surface reaction cyclo[CH<sub>2</sub>CH<sub>2</sub>CH<sub>2</sub>CH<sub>2</sub>CH<sub>2</sub>](ads) → cyclo[CH<sub>2</sub>CH<sub>2</sub>CH<sub>2</sub>CH<sub>2</sub>CH](ads) + H(ads) on Rh(111) / rev-vdW-DF2 (remark: not checked against measurements) / reaction energy with each species adsorbed separately -0.03 eV
CsCl-type IrAl(110) with one C adatom per surface cell, slab supercell with a 101 Å² surface area per side / PBEsol + Boltzmann transport (remark: the same calculation in r2SCAN missed its lab check on pure metals; a wider cell would probably scatter more) / non-specularity 1 − p of electron scattering (0 if specular) 0.292 / one surface's contribution to (ρ − ρ<sub>0</sub>)d in a thick film, averaged over all current directions 11.90 μΩ cm nm / resistivity increase due to surface scattering times film thickness, per surface, for thick films carrying current along [001] 7.77 μΩ cm nm / resistivity increase due to surface scattering times film thickness, per surface, for thick films carrying current along [1-10] 15.90 μΩ cm nm / σ<sub>d</sub> (diffuse scattering, per defect) 6.0 Å² / increase in ρt over the clean surface, normalized to 1 defect per nm² 2.43 μΩ cm nm